Calculated properties

[r2SCAN meta-GGA] amorphous InGaZnO4 generated with a cooling rate of 3 K/ps, O atom (bonded to 3 Ga; 2.55 Å from the defect) at interstitial H (charge -1; as H on metal; nearest metals In at 1.8 Å, Ga at 2.1 Å, Ga at 2.6 Å, Ga at 2.8 Å and Ga at 2.8 Å) (remark: not checked against measurements; a learned potential made the glass; usually not the lowest form at this charge; includes a lasting rearrangement of the glass; without the cell's charged background, about 0.2 eV higher per unit of positive charge; with the core hole its sign may differ): initial-state ΔBE(O 1s) vs. the O mean in the defect-free film = 0.11 eV, O 1s binding energy shift in the initial-state approximation, relative to the same atom without the defect = -0.40 eV